amorphous mixed oxide of indium, gallium and zinc in the atomic proportions 1:1:4, O atom (neighbours Ga at 1.85 Å (which has 4 O), Zn at 1.94 Å (4 O), In at 2.13 Å (3 O); 2.68 Å from the defect) at an O vacancy holding one H (charge -1; as H on metal; the missing O was bonded to 1 In and 2 Zn; nearest metals Zn at 1.6 Å, Zn at 1.8 Å, In at 1.8 Å, Zn at 2.8 Å and In at 2.9 Å) by HSE06 ΔSCF on r2SCAN geometries (remark: not checked against measurements; a learned potential made the glass; metals trap two of the electrons, and in HSE06 such forms are almost never as stable as charge +1; without the cell's charged background, about 0.2 eV higher per unit of positive charge) -> ΔEB(O 1s) with respect to the pristine-film O average -0.42 eV
F_O defect in a-Ga-Zn-O (Ga/Zn = 1/2), EF = E_CBM, μ referenced to ½F2 and ½O2 by DD-PBE0 (remark: a learned potential made the glass; not checked against measurements) -> site-to-site standard deviation of the formation energy in charge state +1 0.33 eV
LiF(100) facet, ligand transfer F* + Ga(CH3)3 → CH3* + GaF(CH3)2, which hands CH3 to a top Li atom (originally bonded to 5 F), 1.18 nm² slab cell by ωB97M-V//r2SCAN+rVV10 (remark: r2SCAN+rVV10 missed its lab check on barriers; a higher saddle may lie on the way; no saddle was found; the ligand ends on another atom) -> effective barrier including desorption, defined as the largest rise from any state to a later state 2.96 eV
Ru(Me-amd)2(CO)2 adsorbed on Ru(10-15) precovered with 5.9 Al per nm², 1.69 nm² cell, Me-amd: N,N'-dimethylacetamidinate by rev-vdW-DF2 (remark: this method missed its lab check on clean surfaces; an adsorbed state may be short-lived; the clean surface was searched harder than the layer; it binds differently on the clean surface) -> change in adsorbate binding energy from the clean surface (positive = weakened, negative = strengthened) 1.51 eV
a Ga vacancy near the interface of pseudomorphic Al0.5Ga0.5N on GaN(0001), 6.2 Å into the GaN from interface 1, the Ga face, (0001), of GaN against Al0.5Ga0.5N, at a site bonded to 4 N by TASK (remark: one site in one model; the defect moves or rebonds away from this site; a broken-symmetry spin state; the same calculation in HSE06 missed its lab check) -> effective correlation energy U for defect charge q = +2 -0.74 eV, effective correlation energy U for defect charge q = +1 0.35 eV
zirconium silicate (I4_1/amd, #141), pair made of an Y dopant on a Zr site and an Y dopant on a Zr site, charge -1, spin 1/2, about Cs symmetry, nucleus: O with 1 Si at 1.68 Å and 2 Y at 2.34 to 2.47 Å, with the most spin by r2SCAN on HSE06 geometries -> eQV_zz/h at the ¹⁷O nucleus -9.21 MHz, Voronoi atomic spin population ρ 0.568 electrons
rutile (titanium dioxide), Mo dopant on a Ti site, total magnetization (μB): 1 for q = +1, 2 for q = 0 by DD-r2SCAN (remark: depends on the cell's size) -> ΔQ in the one-dimensional configuration coordinate diagram (+1/0) 2.96 amu^½ Å, largest atom displacement on changing charge state, +1/0 0.14 Å
P-site-doped AlP (F-43m) with 7.6×10²⁰ Te atoms per cm³ (3.12% of that sublattice), periodic dopants in charge state q = 0, undoped lattice parameters from r2SCAN, w/o SOC by LAK on r2SCAN geometries (remark: the same calculation in HSE06 missed its lab check; the Fermi level is uncertain) -> Fermi level position with respect to the valence band edge (EF − Ev) 2.672 eV
thermal Ni ALD on Ni(111) with Ni(tmeda)Cl2 as the precursor and SiH(CH3)3 as the co-reactant, doses: 10 Pa for 2 s then 100 Pa for 10 s, with 5 s purges, tmeda: tetramethylethylenediamine by a mean-field microkinetic model on RPBE//rev-vdW-DF2 (worse than guessing on published processes) (remark: this model missed its lab check; the model has no sink for the precursor's carbon, so any that stays limits growth; some by-products' volatility is assumed; the precursor may be bound too weakly, as this method favours another spin; self-limited growth, with solid C favoured) -> net growth per cycle of nickel at a deposition temperature of 300 °C 0.36 atoms/nm²
interstitially incorporated Y in amorphous AlN, charge state +1, EF at midgap, averaged over the lowest-energy site of each cell by DD-PBE0 on r2SCAN geometries (remark: not checked against measurements; a learned potential made the glass) -> solution energy relative to a free yttrium atom -4.70 eV
beta-Ga2O3 (C2/m), Al on Ga's site next to Li on Ga's site, charge 0, spin 1, on the Ga site with 4 O at a mean 1.84 Å and the Ga site with 6 O at a mean 2.00 Å, about C1 symmetry, nucleus: O with 2 Ga at 1.89 to 2.01 Å and 1 Li at 1.96 Å, with the most spin by PBEsol on HSE06 geometries -> isotropic hyperfine parameter a for ¹⁷O -15.5 MHz, anisotropic part b of the ¹⁷O hyperfine interaction (A∥ = a_iso + 2b) -46.3 MHz, eQV_zz/h at the ¹⁷O nucleus -7.40 MHz, Voronoi atomic spin population ρ 0.611 electrons
Ru(cyclo[C(CH2CH2)CHCHCHCH]) on RuAl(110) (Ru/Al-terminated) by r2SCAN+rVV10//rev-vdW-DF2 (remark: the same calculation in rev-vdW-DF2 missed its lab check; the slab's lower magnetic state isn't used) -> ΔEf (vs. Ru(s), CH4(g), H2(g)) 7.10 eV
perovskite-type CaTiO3 co-doped on the Ti sublattice with 1 In and 1 Nb per 8 formula units, lowest-energy configuration found, zero stress, space group P1 by r2SCAN+rVV10 (remark: not checked against measurements) -> average distance from In to its bonded neighbors 2.111 Å, shortest nearest-neighbour bond length at In sites 2.102 Å, effective coordination number of In 6, maximum indium offset with respect to its site in the ideal structure 0.01 Å, maximum oxygen offset with respect to its site in the ideal structure 0.62 Å
GaN (0001) slab carrying 0.75 F per top Ga plus 5.7 adsorbed HF per nm², reaction HF(g) → HF(surface, split or whole), 1.05 nm² slab cell by r2SCAN+rVV10 (remark: not checked against measurements; a rebuilt layer, which a real surface needn't reach; the polar slab has an unscreened field) -> mean ΔE_rxn from zero up to this coverage -1.52 eV, mean energy change of the reaction on going from 3.8 nm⁻² to this coverage -1.18 eV
reaction Cu(hfac)(cod)* → Cu(CF3C(O)CC(CF3)O)(cod)* + H* on Al-terminated θ-CuAl2(001) precovered with 15.9 Al per nm², 1.83 nm² cell, cod: 1,5-cyclooctadiene, hfac: hexafluoroacetylacetonate by rev-vdW-DF2 (remark: the surface itself rearranges) -> carbon-hydrogen distance in the activated complex (bond being broken) 1.89 Å, transition-state imaginary-mode wavenumber with immobile slab atoms, sign dropped 859 1/cm, net Bader charge of the adsorbate at the transition state -2.76 e, change in forward activation energy on including zero-point energy -0.22 eV
amorphous In-Ga oxide (In:Ga = 2:1), O atom (bonded to 1 In and 3 Ga at 1.95 to 2.34 Å), defect-free, quenched sample 3 by LAK on r2SCAN geometries (remark: such values missed their lab check; a learned potential made the glass; the sign means little, as η is near 1) -> ¹⁷O quadrupole coupling C_Q (eQV_zz/h) 2.13 MHz